Calculated properties

1. Ca3W2N6, (101) film, thickness: approx. 8 Å, indexing: ordered cell, substitution: P for outermost N: optB88-vdW electron affinity (EA) 4.55 eV
2. MgAgInSe3(010) surface (Cm), 6.4 Å thick film: HSE12s electron affinity (EA) 3.93 eV
3. VPtSe4, sheet: HSE06 (remark: doubtful) electron affinity (EA) 4.53 eV
4. barium zinc oxysulfide(100) surface (Pca21), 15.6 Å thick film: r2SCAN+D4 electron affinity (EA) 2.02 eV
5. In2Ga3Sb5(100) surface (I-4m2), 8.9 Å thick film: HSE06 electron affinity (EA) 3.82 eV
6. Sr2HfTe4(010) surface (Pbam), 13.1 Å thick film: r²SCAN electron affinity (EA) 3.61 eV
7. wolframite-type FeMoO4 (P2/c), (110) surface, 7.1 Å film: HSE06 (remark: doubtful) electron affinity (EA) 5.39 eV
8. PdGeSe4, sheet: r²SCAN electron affinity (EA) 5.23 eV
9. Cd6S2Se3Te(10-10) surface (P31m), 12.9 Å thick film: HSE12s electron affinity (EA) 4.02 eV
10. InGa2Sb3 (Cmc21), (110) surface, 13.0 Å film: HSE06 electron affinity (EA) 3.63 eV
11. SrHfP2 (R3m), (11-20) surface, 5.7 Å film: GGA-PBEsol electron affinity (EA) 3.55 eV
12. ZrSSe (Pmn21), sheet, 3 layers: rVV10 (remark: doubtful) electron affinity (EA) 5.32 eV
13. Ba2HfS2Se2(100) surface (I4/mmm), 12.3 Å thick film: r²SCAN electron affinity (EA) 3.52 eV
14. CsRbTe3 (Cmc21), (110) surface, 13.7 Å film: LDA electron affinity (EA) 3.34 eV
15. BiGaO3 (Pcca), (001) surface, 19.8 Å film: HISS electron affinity (EA) 2.28 eV
16. LaYSc2O6(010) surface (Pmn21), 11.5 Å thick film: GGA-PBEsol electron affinity (EA) 1.97 eV
17. Cs4Cl3Br (I4/mmm), (100) surface, 3.5 Å film: HLE17 electron affinity (EA) 1.40 eV
18. YFBr2, sheet: AM05 electron affinity (EA) 3.47 eV
19. SnPtS3Se (Cm), sheet, 3-layer: r²SCAN (remark: doubtful) electron affinity (EA) 5.05 eV
20. B4P2AsSb(010) surface (Cm), 5.0 Å thick film: HSE03 electron affinity (EA) 5.25 eV
21. YTlSeTe(11-20) surface (P-6m2), 8.4 Å thick film: HSE06 electron affinity (EA) 2.72 eV
22. RbCaCO3F(11-20) surface (P-6m2), 12.8 Å thick film: GAM electron affinity (EA) 1.57 eV
23. CdZrF6 (Fm-3m), (001) surface, 4.2 Å film: GGA-PBEsol electron affinity (EA) 4.66 eV
24. gallium sesquisulfide(010) surface (Cm), 5.5 Å thick film: HSE06 electron affinity (EA) 3.97 eV